{"compound": "wurtzite AlN", "space_group": "P63mc", "system": "H–Ca complex (H(i)–Ca(Al)), charge +1, spin 1/2, about C1 symmetry, nucleus: N with 3 Al at 1.90 to 1.94 Å and 1 Ca at 2.24 Å, with the most spin", "method": "DD-PBE0 on HSE06 geometries", "isotropic ¹⁴N hyperfine coupling a [MHz]": 22.3, "axial ¹⁴N hyperfine coupling b (A∥ = a + 2b) [MHz]": 35.7, "quadrupole coupling eQVzz/h of ¹⁴N [MHz]": 5.25, "net spin on the atom (in its Voronoi cell) [electrons]": 0.756}